formula & symmetry & system & method & remark & result \\
\hline
Hf5Zr3S4 & Cm & - & r2SCAN & doubtful: the average over energy may be far from the value at the Fermi level itself, and can even change the other way & N(E) within ~0.4 eV of E_F 0.450 states/eV per atom \\
Ca3IrSn3(110) slab & C2/m, #12 & film thickness 8.4 Å & r2SCAN & - & work function φ 2.43 eV \\